Compound & Symmetry & System & Method & Electron effective mass [m_0] \\
\hline
cubic CsKRbSb & F-43m & - & r2SCAN meta-GGA & 0.17 \\
orthorhombic AgBaLaS₃ & Cmcm & - & DFT (PBEsol) & 0.87 \\
rhombohedral AsGeNa & R3m & - & MS1 & 0.26 \\
AgZnPO4 & I-4 & - & DFT (PBEsol) & 0.41 \\
trigonal CdNa₂S₂ & P3m1 & - & DFT (PBEsol) & 0.15 \\
orthorhombic ordered Mg₀.₇₅Hg₀.₂₅O & Imm2 & - & r2SCAN meta-GGA & 0.28 \\
tetragonal Cd₄MgSeTe₄ & I-4m2 & - & DFT (PBEsol) & 0.08 \\
Cs2KRbSeS & I212121 & - & GAM & 0.32 \\
Ba4O3 & P-43m & - & r2SCAN meta-GGA & 0.30 \\
monoclinic Ca₂F₈Si & C2/m & - & HSE06 hybrid DFT & 0.57 \\
trigonal ordered GaTe₀.₁₂₅Se₀.₈₇₅ & P3m1 & - & r²SCAN+D3(BJ) & 0.15 \\
tetragonal AsMg₂Na₂Sb & P4/nmm & (2+2) SL & DFT (PBEsol) & 0.12 \\